NiNb₃P₆O₂₄ [P1, #1] by r2SCAN+U => elastic constant (C24) -9.3 GPa, elastic constant (C25) -4.1 GPa, elastic constant (C26) -1.1 GPa, elastic constant (C34) -2.7 GPa, elastic constant (C35) 2.0 GPa, elastic constant (C36) -0.7 GPa
Ga₂NbHf₃ [Cmmm, #65] by r2SCAN => elastic constant (C11) 190 GPa, elastic constant (C12) 84.5 GPa, elastic constant (C13) 114 GPa, elastic constant (C22) 212 GPa, elastic constant (C23) 86.8 GPa, elastic constant (C33) 183 GPa
La4YIn [P21/m] by r2SCAN => elastic constant (C44) 17.4 GPa, elastic constant (C55) 17.1 GPa, elastic constant (C66) 19.4 GPa, elastic constant (C15) -6.8 GPa, elastic constant (C25) 3.8 GPa, elastic constant (C35) 0.4 GPa
AlRu₅Ti₄ [P4/mmm, #123] by r2SCAN => elastic constant (C11) 442 GPa, elastic constant (C12) 120 GPa, elastic constant (C13) 123 GPa, elastic constant (C33) 439 GPa, elastic constant (C44) 92.1 GPa, elastic constant (C66) 104 GPa
Mg3IrIn [P21/m] by r2SCAN => elastic constant (C44) 37.5 GPa, elastic constant (C55) 18.8 GPa, elastic constant (C66) 38.7 GPa, elastic constant (C15) -9.8 GPa, elastic constant (C25) 7.1 GPa, elastic constant (C35) 0.8 GPa
Ir₂Rh₇Ni₂ [P1̄, #2] by r2SCAN => elastic constant (C11) 503 GPa, elastic constant (C12) 177 GPa, elastic constant (C13) 146 GPa, elastic constant (C22) 477 GPa, elastic constant (C23) 179 GPa, elastic constant (C33) 500 GPa
Al₄Pt₂Y [Pnma, #62] by r2SCAN => elastic constant (C11) 211 GPa, elastic constant (C12) 77.7 GPa, elastic constant (C13) 99.3 GPa, elastic constant (C22) 249 GPa, elastic constant (C23) 95.8 GPa, elastic constant (C33) 163 GPa
Ni₅Nb [Cmmm, #65] by r2SCAN => elastic constant (C44) 121 GPa, elastic constant (C55) 123 GPa, elastic constant (C66) 122 GPa
Ga₃Pd₂Sc [P6/mmm, #191] by r2SCAN => elastic constant (C11) 195 GPa, elastic constant (C12) 84.6 GPa, elastic constant (C13) 86.0 GPa, elastic constant (C33) 272 GPa, elastic constant (C44) 57.1 GPa
InPt₆Mn [P4/mmm, #123] by r2SCAN => elastic constant (C11) 292 GPa, elastic constant (C12) 188 GPa, elastic constant (C13) 187 GPa, elastic constant (C33) 289 GPa, elastic constant (C44) 85.3 GPa, elastic constant (C66) 92.8 GPa
Zr2Ru4Ga3 [C2/m] by r2SCAN => elastic constant (C11) 281 GPa, elastic constant (C12) 145 GPa, elastic constant (C13) 149 GPa, elastic constant (C22) 289 GPa, elastic constant (C23) 117 GPa, elastic constant (C33) 308 GPa
Ba3Zn4 [Cmcm] by r2SCAN => elastic constant (C44) 2.1 GPa, elastic constant (C55) 18.5 GPa, elastic constant (C66) 4.7 GPa
Cu₄Gd₃Ge₄ [Immm, #71] by r2SCAN => elastic constant (C11) 199 GPa, elastic constant (C12) 71.5 GPa, elastic constant (C13) 52.5 GPa, elastic constant (C22) 180 GPa, elastic constant (C23) 49.4 GPa, elastic constant (C33) 207 GPa
Bi₂LaRb₃S₆ [C2/m, #12] by r2SCAN+rVV10 => elastic constant (C11) 80.7 GPa, elastic constant (C12) 24.9 GPa, elastic constant (C13) 28.3 GPa, elastic constant (C22) 80.9 GPa, elastic constant (C23) 28.5 GPa, elastic constant (C33) 68.2 GPa
WTa₂Te₆ [C2/m, #12] by r2SCAN+rVV10 => elastic constant (C44) 30.7 GPa, elastic constant (C55) 18.5 GPa, elastic constant (C66) 28.8 GPa, elastic constant (C15) 5.1 GPa, elastic constant (C25) 5.2 GPa, elastic constant (C35) 27.4 GPa
Cu₃Mg₅ [P4/mmm, #123] by r2SCAN => elastic constant (C11) 98.9 GPa, elastic constant (C12) 43.2 GPa, elastic constant (C13) 49.0 GPa, elastic constant (C33) 71.0 GPa, elastic constant (C44) 64.1 GPa, elastic constant (C66) 58.1 GPa
Ce₂N₂Te [I4/mmm, #139] by r2SCAN => elastic constant (C11) 183 GPa, elastic constant (C12) 53.6 GPa, elastic constant (C13) 41.3 GPa, elastic constant (C33) 107 GPa, elastic constant (C44) 19.0 GPa, elastic constant (C66) 78.3 GPa
SnOF2 [Pca21] by r2SCAN+rVV10 (remark: elastically unstable) => elastic constant (C44) -5.1 GPa, elastic constant (C55) 89.8 GPa, elastic constant (C66) 7.7 GPa
IrMn₃V₄ [Pmmm, #47] by r2SCAN => elastic constant (C44) 60.4 GPa, elastic constant (C55) 95.7 GPa, elastic constant (C66) 94.1 GPa
SnIn₄ [C2/m, #12] by r2SCAN (remark: elastically unstable) => elastic constant (C46) -5.3 GPa
Zn₂Cd₂Te₃Se [C2, #5] by r2SCAN+rVV10 => elastic constant (C46) -0.1 GPa
AuP₂O₆ [C2/c, #15] by r2SCAN (remark: elastically unstable) => elastic constant (C11) 39.7 GPa, elastic constant (C12) 23.1 GPa, elastic constant (C13) 23.4 GPa, elastic constant (C22) 59.5 GPa, elastic constant (C23) 24.9 GPa, elastic constant (C33) 82.8 GPa
Ti₃Te₅ [P1̄, #2] by r2SCAN+rVV10 => elastic constant (C11) 91.4 GPa, elastic constant (C12) 26.4 GPa, elastic constant (C13) 25.3 GPa, elastic constant (C22) 88.4 GPa, elastic constant (C23) 19.8 GPa, elastic constant (C33) 96.9 GPa
CuZrF6 [P-1] by r2SCAN => elastic constant (C24) -9.5 GPa, elastic constant (C25) 0.9 GPa, elastic constant (C26) -5.1 GPa, elastic constant (C34) 10.7 GPa, elastic constant (C35) -2.5 GPa, elastic constant (C36) -4.2 GPa
MoFe₄Sr₅O₁₅ [C2/m, #12] by r2SCAN+U => elastic constant (C46) -13.4 GPa
GdCuAl [P-62m] by r2SCAN => elastic constant (C11) 136 GPa, elastic constant (C12) 45.1 GPa, elastic constant (C13) 69.5 GPa, elastic constant (C33) 127 GPa, elastic constant (C44) 69.4 GPa
Ca2LuRuO6 [P21/c] by r2SCAN => elastic constant (C11) 247 GPa, elastic constant (C12) 135 GPa, elastic constant (C13) 86.5 GPa, elastic constant (C22) 285 GPa, elastic constant (C23) 85.2 GPa, elastic constant (C33) 295 GPa
SnSc₂Ag₂S₆ [C2/m, #12] by r2SCAN => elastic constant (C44) 10.3 GPa, elastic constant (C55) 10.7 GPa, elastic constant (C66) 38.4 GPa, elastic constant (C15) -14.5 GPa, elastic constant (C25) -6.6 GPa, elastic constant (C35) -25.8 GPa
C₆H₁₃O₃P [P2₁/m, #11] by r2SCAN+rVV10 => elastic constant (C11) 15.2 GPa, elastic constant (C12) 14.0 GPa, elastic constant (C13) 10.2 GPa, elastic constant (C22) 35.2 GPa, elastic constant (C23) 6.3 GPa, elastic constant (C33) 21.6 GPa
InMg₂Ge [P2₁/m, #11] by r2SCAN => elastic constant (C44) 27.5 GPa, elastic constant (C55) 25.7 GPa, elastic constant (C66) 20.2 GPa, elastic constant (C15) 1.0 GPa, elastic constant (C25) 2.4 GPa, elastic constant (C35) 1.6 GPa
Al₆NiY₂Si₄ [R3̄m, #166] by r2SCAN => elastic constant (C11) 178 GPa, elastic constant (C12) 57.5 GPa, elastic constant (C13) 47.8 GPa, elastic constant (C33) 159 GPa, elastic constant (C44) 58.1 GPa, elastic constant (C14) 11.4 GPa
La₄AsSe₂S [P2/m, #10] by r2SCAN+rVV10 => elastic constant (C46) 27.5 GPa